First-principles data

amorphous In-Ga-Zn oxide (In:Ga:Zn = 2:1:3), defect-free, quenched sample 7
functional: LAK ΔSCF on r2SCAN geometries
remark: such values missed their lab check; a learned potential made the glass
change in the mean O 1s − In 3d binding energy difference relative to crystalline In₂O₃: 0.03 eV
shift in the mean binding-energy separation (O 1s minus Ga 2p) with respect to crystalline β-Ga₂O₃: -0.21 eV
change in the mean O 1s − Zn 2p binding energy difference relative to crystalline ZnO: -0.30 eV

amorphous ternary oxide containing indium and zinc in a mole ratio of 1 to 2, pristine
functional: r2SCAN ΔSCF
remark: such values missed their lab check; a learned potential made the glass
ensemble-mean change over 7 quenched samples in the average O 1s minus In 3d binding-energy separation relative to crystalline In₂O₃: -0.01 eV
change in the mean O 1s − In 3d binding-energy difference relative to crystalline In₂O₃, lowest of 7 quenched samples: -0.08 eV
Δ⟨BE(O 1s) − BE(In 3d)⟩ vs crystalline In₂O₃, max over 7 quenched samples: 0.09 eV
sample-to-sample variation (1σ) of the shift in the average O 1s minus In 3d binding-energy separation for 7 quenched samples: 0.06 eV
ensemble-mean change over 7 quenched samples in the average O 1s minus Zn 2p binding-energy separation relative to crystalline ZnO: -0.51 eV
change in the mean O 1s − Zn 2p binding-energy difference relative to crystalline ZnO, lowest of 7 quenched samples: -0.59 eV

amorphous In-Ga oxide (In:Ga = 1:5), defect-free, quenched sample 7
functional: r2SCAN ΔSCF
remark: such values missed their lab check; a learned potential made the glass
change in the mean O 1s − In 3d binding energy difference relative to crystalline In₂O₃: 0.11 eV
shift in the mean binding-energy separation (O 1s minus Ga 2p) with respect to crystalline β-Ga₂O₃: -0.18 eV